Ba3SrAu2O4I2 (Cm) by DFT-PBEsol → low-frequency dielectric constant 9.1
YInF4 (No. 15) by DFT-r2SCAN → mass density 4.201 g/cm^3, mean NN distance 2.210 Å, cell length a 13.64 Å, cell length b 5.536 Å, c 6.121 Å, ∠(a, c) of the conventional cell 107.0 °
LiHfIrGe (No. 216) by DFT (LDA) → volume per atom 14.5 Å^3/atom
Pt3S2O2Te2 (No. 8) by DFT-PBEsol → polycrystalline shear wave velocity 1.960 km/s, elastic Debye temperature θD 253.5 K
ScTaO4 (No. 109) by SevenNet-0 (machine-learned potential) → bulk elastic modulus 188 GPa
YScIn2N4 (No. 166) by DFT-PBEsol → heat of formation -0.90 eV/atom
Zr2GeC (R3m) by DFT-PBEsol → second-order elastic constant C13 97.45 GPa, second-order elastic constant C33 274.8 GPa, second-order elastic constant C44 97.52 GPa, Voigt-Reuss-Hill Poisson ratio ν_VRH 0.242, polycrystalline longitudinal elastic wave velocity vl 6.354 km/s, polycrystalline shear wave velocity 3.705 km/s
NiAg3In2 (No. 164) by PET-OMat-S (machine-learned potential) → second-order elastic constant C44 19.16 GPa, Voigt-Reuss-Hill Poisson ratio ν_VRH 0.419, polycrystalline longitudinal elastic wave velocity vl 3.409 km/s, polycrystalline shear wave velocity 1.276 km/s, elastic Debye temperature θD 164.9 K
AgCuAl6 (No. 225) by EAM (force field) (remark: without LO-TO splitting) → ω_max(Γ) 319 cm^-1
WPtS3Se (No. 156) by DFT-PBEsol → density of states N(E) averaged over approximately EF ± 0.2 eV 0.156 states/eV per atom
Ti2PdIn (No. 123) by DFT-HSE06 → density of states N(E) averaged over approximately EF ± 0.2 eV 0.827 states/eV per atom, Fermi-surface average of vF 4.214 10⁵ m/s
MnCo2Ge (No. 225) by DFT-r2SCAN (remark: without LO-TO splitting) → ω_max(Γ) 283 cm^-1
SbBP2 (No. 156) by SCAN → density of states N(E) averaged over approximately EF ± 0.2 eV 0.332 states/eV per atom
Ca4Cu4As2BiSb (No. 44) by SCAN+rVV10 → density of states N(E) averaged over approximately EF ± 0.4 eV 0.230 states/eV per atom
Ba2LaPt3Sn3 (R32) by MS-PBEl → density of states N(E) averaged over approximately EF ± 0.4 eV 0.696 states/eV per atom
In2CuSn (No. 6) by DFT (LDA) (remark: doubtful: it includes the strain energy of another functional's geometry) → heat of formation 0.06 eV/atom
MgZnIn (No. 216) by PET-OMat-S (machine-learned potential) → lowest optical phonon frequency at Γ (imaginary shown as negative) 135.6 cm^-1
CsGaS2 (No. 166) by DFT-PBEsol → calculated Eg (direct) 1.828 eV
InGa2Al3Sb6 (P3m1), +2% biaxial strain in the (11-20) plane, other dimensions held by DFT-PBEsol → lowest optical phonon frequency at Γ (imaginary shown as negative) 27.42 cm^-1
BeHg2Se2Te (No. 44) by DFT (LDA) (remark: doubtful: it includes the strain energy of another functional's geometry) → heat of formation -0.32 eV/atom
WNi2 (Immm) by DFT-PBEsol → bulk elastic modulus 279 GPa
AgAl4Si (No. 141) by mBEEF (remark: doubtful: it includes the strain energy of another functional's geometry) → heat of formation 0.03 eV/atom
In2Se (C2/m) by HSEsol (remark: doubtful: this method may have relaxed the cell to another structure than the given one) → volume per atom 26.9 Å^3/atom
3R-NbS2 (R3m) by optB88-vdW → density of states N(E) averaged over approximately EF ± 0.2 eV 0.980 states/eV per atom, Fermi-surface average of vF 2.113 10⁵ m/s